Computed values

When the (001) surface of Gd2S3 (Pnma) (7.5 Å film) is calculated with HSE06, the VBM depth below vacuum is 7.40 eV.

When cubic H6K2Mn (110) (Fm-3m) (5.7 Å thick film) is calculated with r2SCAN, the electron affinity is 2.36 eV.

We ran r2SCAN on K substituting for Na in Na2B2Se7 (P-1) (1 in 8) and found that its lattice parameter along the a axis is 6.813 Å, its lattice constant b is 8.242 Å, its c-axis lattice parameter is 11.12 Å, its ⟨d⟩ from the doped site to its 10 NNs is 3.497 Å and its ΔV/V (per-atom volumes) is 1.346 %.

We ran HSE06 on Ga incorporated on the Zn sublattice (Ga$_\text{Zn}$) in Sc$_3$ZnAl$_2$ (P4/mmm) (1-in-4 replacement) and found that its electronic density of states near the Fermi level (within about 0.4 eV) is 0.383 states/eV per atom.

We ran PBEsol on K$_4$MgCdSn$_2$ (P$\bar{6}$m2) and found that its C44 is 9.72 GPa, its isotropic Poisson ratio (VRH) is 0.193, its polycrystalline longitudinal sound velocity is 3.059 km/s, its isotropic aggregate V$_S$ is 1.887 km/s and its Debye temperature from elastic constants is 188.9 K.

When V$_6$ZnHgN (I4/mmm) is calculated with r2SCAN, the crystal density is 8.305 g/cm³, the mean nearest-neighbor separation is 2.284 Å, the lattice parameter along the a axis is 5.748 Å, the c-axis lattice parameter is 14.18 Å, the average distance from Zn to its 12 nearest neighbors is 2.734 Å and the average distance from Hg to its 12 nearest neighbors is 2.784 Å.

When HfCo$_4$Ge$_6$ (I$\bar{4}$2m) is calculated with MACE-MPA-0 (machine-learned potential), the mean atomic volume is 14.8 Å3/atom.

We ran MACE-MPA-0 (machine-learned potential) on Rh incorporated on the Co sublattice (Rh$_\text{Co}$) (next to 8 Al) in Co$_4$Al$_3$Ge (Pmmm) (1-in-16 replacement) and found that its energy of substitution is -0.68 eV.

When Pb incorporated on the Ga sublattice (Pb$_\text{Ga}$) (site 2 of 4) in Ga$_4$Al$_2$P$_3$Sb$_3$ (P3m1) (1-in-12 replacement) is calculated with PBEsol, the theoretical E$_{LUMO}$ − E$_{HOMO}$ is 0.000 eV.

When Zr substituting for Ta in NaBi2TaO6 (R3) (1 in 4) is calculated with PBEsol, the energy of substitution is 0.65 eV.

When I substituting for Se (site 5 of 5) in MgZn5SSe5 (Pm) (1 in 10) is calculated with HSE06, the theoretical maximum bandgap in the neighbourhood of the Fermi energy is 2.331 eV and the theoretical E$_{LUMO}$ − E$_{HOMO}$ is 0.000 eV.

When the (001) surface of MoNi$_2$ (Cmcm) (d$_{slab}$ = 10.4 Å) is calculated with r2SCAN, the surface energy per unit area is 2.43 J/m².